Calculated properties

V_O near the a-SiO2/a-InGaZnO4 interface, model 2, 1.8 Å into the amorphous SiO2 from interface 2, at a site bonded to 1 In + 1 Si
functional: TASK
remark: one site in one model; a metastable level in HSE06; not converged with the cell's size; the same calculation in HSE06 missed its lab check
Fermi level above the amorphous InGaZnO4 VBM at which charge states +2 and +1 have equal formation energy: 2.43 eV

oxygen interstitial near the heterointerface of an amorphous Al2O3 film on amorphous InGaZnO4, 2.3 Å into the amorphous InGaZnO4 from interface 1, bonded to 2 O at charge +2, bonded to 2 Ga + 1 Zn at charge -2
functional: TASK
remark: one site in one model; the glass itself may hold the carrier; includes a wider rearrangement of the stack; the defect moves or rebonds away from this site; not converged with the cell's size; the same calculation in HSE06 missed its lab check
Fermi level above the amorphous InGaZnO4 VBM at which charge states 0 and -2 have equal formation energy: 0.69 eV